Formula; Case; Method; Remark; Core-level Si 2p binding-energy shift (relative to the mean line inside the 4H-SiC without the defect) [eV]
SiO₂ layer on the 4H-SiC(11-20) surface; "Si atom (bonded to 3 O at 1.58 to 1.68 Å and 1 Si at 2.33 Å; 1.4 Å from the defect's centre; 1.6 Å into the amorphous SiO2 from the interface) at an O vacancy (charge 0; 2.0 Å into the amorphous SiO2 from the interface) in a stack"; HSE06 ΔSCF; "atoms' shifts narrowly missed their lab check; one small model of the interface; the frozen core made Si's shifts 12% too large in test molecules; includes this model's interface dipole"; 1.19